Simulation summary

Calculations on C13H12Cl2FeN3O3 (P-1) with HSE06 hybrid DFT yield a computed direct gap Eg^dir of 3.32 eV.
Calculations on PdCa2 (P-62m) with r2SCAN meta-GGA yield an imaginary part of the interband dielectric function at 0.5 eV of 51, an imaginary part of the interband dielectric function at 0.75 eV of 49, an imaginary part of the interband dielectric function at 1 eV of 44, an imaginary part of the interband dielectric function at 1.25 eV of 27, an imaginary part of the interband dielectric function at 1.5 eV of 17 and an imaginary part of the interband dielectric function at 2 eV of 10.
With r2SCAN meta-GGA, we obtain for LaCaSrSbO6 (Pc) a stiffness coefficient c11 of 219 GPa, a stiffness coefficient c12 of 105 GPa, a stiffness coefficient c13 of 86.7 GPa, a stiffness coefficient c22 of 208 GPa, a stiffness coefficient c23 of 77.9 GPa and a stiffness coefficient c33 of 223 GPa.
Calculations on C13H9BrN4 (Cc) with r2SCAN+rVV10 yield a volume of 10.7 A^3/atom.
Calculations on FeCo3N4 (I-42m) with r2SCAN meta-GGA yield a computed band gap of 0.00 eV.
With r2SCAN meta-GGA, we obtain for CoVAs (F-43m) a volume of 13.9 A^3/atom.
With r2SCAN+rVV10 shifted to the HSE06 gap, we obtain for Ac2SmTl3Se6 (C2/m) a RI at 589 nm (along a) of 2.89, a refractive index nb at 589 nm of 2.89 and a n(589 nm, E ⊥ ab) of 2.91.
With r2SCAN meta-GGA, we obtain for BiTl5F8 (R-3m) a volume of 24.4 A^3/atom.
Calculations on PdIrY2Si4 (Amm2) with r2SCAN meta-GGA yield an unscreened Drude plasma energy of 4.82 eV, a lowest of the three principal unscreened plasma energies of 2.71 eV, a lowest plasmon excitation energy of 17.53 eV, a solar-weighted absorptance of an optically thick sample of 43 %, a luminous transmittance of a 10 nm thick film of 30 % and a width of the energy range where the principal components of Re ε differ in sign of 0.00 eV.
Calculations on AlCu3Ba2Ge4 (P-4m2) with r2SCAN meta-GGA yield an absolute value of eQV_zz/h at the aluminum nucleus of 3.43 MHz and a highest ν_NQR(Al) of 1.03 MHz.
Calculations on Sc4AsP2Se (P2/m) with r2SCAN meta-GGA yield a stiffness coefficient c11 of 184 GPa, a stiffness coefficient c12 of 48.1 GPa, a stiffness coefficient c13 of 59.5 GPa, a stiffness coefficient c22 of 184 GPa, a stiffness coefficient c23 of 60.5 GPa and a stiffness coefficient c33 of 171 GPa.
With r2SCAN meta-GGA, we obtain for Ba2Ag4Sn3Ge (P-4m2) a reflectivity for light of wavelength 450 nm of 42 %, a reflectivity for light of wavelength 550 nm of 43 %, a reflectivity for light of wavelength 633 nm of 56 % and a reflectivity for light of wavelength 650 nm of 59 %.